## gaseous SiMe(NH2)3, name: triamino(methyl)silane
ωB97X-D3(BJ) results
zero-point energy correction: 3.166 eV

## gaseous AlMe3, name: trimethylaluminium (TMA)
ωB97X-D3(BJ) results
zero-point energy correction: 2.892 eV

## gaseous B(SiCl3)Cl2⁻, doublet, anion of: dichloro(trichlorosilyl)borane
ωB97X-D3(BJ) results
zero-point energy correction: 0.315 eV
lowest harmonic vibrational wavenumber: 22 cm-1
highest normal-mode frequency (harmonic): 976 cm-1

## gaseous SiMeCl3⁻, doublet, anion of: trichloro(methyl)silane
ωB97X-D3(BJ) results
zero-point energy correction: 1.113 eV
lowest harmonic vibrational wavenumber: 100 cm-1
highest normal-mode frequency (harmonic): 3161 cm-1

## gaseous InCl2(dmp)⁺, doublet, cation of: dichloro(3-dimethylaminopropyl)indium
ωB97X-D3(BJ) results
zero-point energy correction: 4.646 eV

## gaseous SnBr3⁺, singlet, cation of: tin tribromide
ωB97X-D3(BJ) results
zero-point energy correction: 0.073 eV

## gaseous Y(SiH3)3⁺, doublet, rearranged, cation of: tris(silyl)yttrium
ωB97X-D3(BJ) results
zero-point energy correction: 2.022 eV

## gaseous Hf(NMe2)4⁻, doublet, anion of: tetrakis(dimethylamido)hafnium (TDMAH)
ωB97X-D3(BJ) results
remark: the ion is at best metastable
zero-point energy correction: 8.822 eV

## gaseous CuCp(C2H4)⁻, doublet, rearranged, anion of: (cyclopentadienyl)(ethylene)copper
ωB97X-D3(BJ) results
remark: the ion is at best metastable
zero-point energy correction: 3.575 eV

## gaseous CH2⁻, doublet, anion of: methylene
ωB97X-D3(BJ) results
zero-point energy correction: 0.428 eV

## gaseous HNSi, name: iminosilylene
ωB97X-D3(BJ) results
zero-point energy correction: 0.384 eV

## gaseous WO2(NEtMe)2⁺, doublet, cation of: bis(ethylmethylamido)dioxotungsten
ωB97X-D3(BJ) results
zero-point energy correction: 6.212 eV

## gaseous BCl3(OH2)⁻, doublet, in loosely held pieces, anion of: aquatrichloroboron
ωB97X-D3(BJ) results
zero-point energy correction: 0.605 eV
lowest harmonic vibrational wavenumber: 57 cm-1
highest normal-mode frequency (harmonic): 3899 cm-1

## gaseous SeH(OMe), name: hydrido(methoxo)selenium
ωB97X-D3(BJ) results
zero-point energy correction: 1.359 eV
lowest harmonic vibrational wavenumber: 186 cm-1
highest normal-mode frequency (harmonic): 3141 cm-1

## gaseous CoCp⁻, quartet, anion of: (cyclopentadienyl)cobalt
ωB97X-D3(BJ) results
remark: a structure keeps a stray imaginary mode
zero-point energy correction: 2.175 eV

## gaseous WO2(OH)⁺, singlet, cation of: hydroxodioxotungsten
ωB97X-D3(BJ) results
zero-point energy correction: 0.528 eV
lowest harmonic vibrational wavenumber: 133 cm-1
highest normal-mode frequency (harmonic): 3824 cm-1

## gaseous MoCp2(NH2)⁺, singlet, cation of: amidobis(cyclopentadienyl)molybdenum
ωB97X-D3(BJ) results
zero-point energy correction: 5.451 eV

## gaseous TeCl3⁻, singlet, anion of: tellurium trichloride
ωB97X-D3(BJ) results
zero-point energy correction: 0.075 eV

## gaseous BH⁻, doublet, anion of: boron monohydride
ωB97X-D3(BJ) results
remark: more diffuse functions might bind the anion more
zero-point energy correction: 0.134 eV
harmonic frequency: 2155 cm-1

## gaseous VOCl⁻, quartet, anion of: chlorooxovanadium
ωB97X-D3(BJ) results
zero-point energy correction: 0.086 eV

## gaseous S3⁺, doublet, rearranged, cation of: trisulfur
ωB97X-D3(BJ) results
zero-point energy correction: 0.095 eV

## gaseous Ru(EtCp)Me(CO)2⁺, doublet, cation of: dicarbonyl(ethylcyclopentadienyl)(methyl)ruthenium
ωB97X-D3(BJ) results
zero-point energy correction: 5.384 eV

## gaseous GaF2Br⁺, doublet, cation of: bromodifluorogallium
ωB97X-D3(BJ) results
zero-point energy correction: 0.136 eV

## gaseous Ga(OAc)2⁺, singlet, cation of: bis(acetato)gallium
ωB97X-D3(BJ) results
zero-point energy correction: 2.841 eV

## gaseous IrI(CO), name: carbonyliodoiridium
ωB97X-D3(BJ) results
remark: a ground state's spin is unsure
zero-point energy correction: 0.229 eV

## gaseous AuMe2(PMe3)⁺, singlet, cation of: dimethyl(trimethylphosphine)gold
ωB97X-D3(BJ) results
zero-point energy correction: 5.151 eV

## gaseous SiH3(nBu)⁺, doublet, cation of: butylsilane
ωB97X-D3(BJ) results
zero-point energy correction: 3.961 eV

## gaseous TaF4(OH)⁺, doublet, cation of: tetrafluoro(hydroxo)tantalum
ωB97X-D3(BJ) results
zero-point energy correction: 0.562 eV
lowest harmonic vibrational wavenumber: 88 cm-1
highest normal-mode frequency (harmonic): 3640 cm-1

## gaseous ZnEtPh⁺, doublet, cation of: ethyl(phenyl)zinc
ωB97X-D3(BJ) results
zero-point energy correction: 4.170 eV

## gaseous Mo(NH2)2, name: diamidomolybdenum
ωB97X-D3(BJ) results
zero-point energy correction: 1.355 eV
lowest harmonic vibrational wavenumber: 119 cm-1
highest normal-mode frequency (harmonic): 3627 cm-1

## gaseous AlCl2(Me-amd), name: dichloro(N,N'-dimethylacetamidinato)aluminium
ωB97X-D3(BJ) results
zero-point energy correction: 3.715 eV

## gaseous Ga(OH)2, name: dihydroxogallium
ωB97X-D3(BJ) results
zero-point energy correction: 0.716 eV
lowest harmonic vibrational wavenumber: 187 cm-1
highest normal-mode frequency (harmonic): 3902 cm-1